DFT results

When 10^16.5 cm⁻³ Na-doped CuBr from growth at 120 °C and anion share 1 is calculated with HSE (33% exact exchange) with PBEsol spin-orbit shift, the acceptor transition level relative to the VBM is 0.238 eV.
When TlSbF8 [P-1] is calculated with hybrid DFT (HSE06), the computed bandgap energy is 5.01 eV.